## CsTl2NbSe4 (I-42m)
AM05 results
enthalpy of formation: -0.72 eV atom⁻¹

## HfFeIrZn (F-43m)
MS-B86bl results
enthalpy of formation: -0.37 eV atom⁻¹

## wurtzite CdO, relaxed from Cmc2_1
DFT-HSE06 results
remark: doubtful: it includes the strain energy of another functional's geometry
enthalpy of formation: -1.03 eV atom⁻¹
measured: CdO (monteponite, Fm-3m): formation enthalpy -258.35 kJ/mol

## HfSeH2 (R3m)
DFT (LDA) results
enthalpy of formation: -0.94 eV atom⁻¹

## CoSi2Al6 (P-62m)
SCAN results
enthalpy of formation: -0.15 eV atom⁻¹

## Mg2RhAl3 (R-3m)
PET-MAD-S 1.6 (machine-learned potential) results
enthalpy of formation: -0.46 eV atom⁻¹

## TaNi5 (Cmmm)
OFR2 results
remark: doubtful: it includes the strain energy of another functional's geometry
enthalpy of formation: -0.23 eV atom⁻¹

## Y2IrSi (Amm2)
r²SCAN+rVV10 results
enthalpy of formation: -0.96 eV atom⁻¹

## Tl2BiAsTe4 (P2/m)
DFT-PBEsol results
enthalpy of formation: -0.17 eV atom⁻¹

## Sc2Te (P63mc)
DFT (LDA) results
enthalpy of formation: -0.62 eV atom⁻¹

## NaKBr2 (Fm-3m)
DFT (LDA) results
enthalpy of formation: -2.05 eV atom⁻¹

## Cs3RbAu2As2 (Pm)
vdW-DF-cx results
remark: doubtful: it includes the strain energy of another functional's geometry
enthalpy of formation: -0.50 eV atom⁻¹

## TaNb5N6 (P-62m)
DFT-r2SCAN results
enthalpy of formation: -1.30 eV atom⁻¹

## WRh2Al (P4/mmm)
r²SCAN+rVV10 results
enthalpy of formation: -0.64 eV atom⁻¹

## HfTeSe2S2 (P-1)
DFT-r2SCAN results
remark: doubtful: it includes the strain energy of another functional's geometry
enthalpy of formation: -0.81 eV atom⁻¹

## Ba2GeSe4 (Ama2)
PBEsol+D3(BJ) results
enthalpy of formation: -1.35 eV atom⁻¹